* ScTe [#194]: GGA-PBEsol calculated energy band gap 0.0 eV